DFT results

r2SCAN ΔSCF on r2SCAN+rVV10 geometries predicts that a surface Ir atom (bonded to 9 Ir, and to O of the adsorbate; level with the adsorbate-free surface's top heavy atom) beside reacted SOCl2 (split into OS (on Ir) and 2 × Cl (on Ir)) on Ir(111) (clean surface) (coverage 0.98 × 10¹⁴ cm⁻²) (remark: other products may be lower) has an Ir 4f7/2 binding energy (referenced to the Fermi level, calibrated to one measured line) of 60.67 eV, an Ir 4f7/2 core-level shift with respect to the substrate line of -0.14 eV, an initial-state part of BE(Ir 4f7/2) − BE(substrate Ir 4f7/2) of -0.20 eV and a ΔBE_final(Ir 4f7/2) vs. substrate peak of 0.06 eV.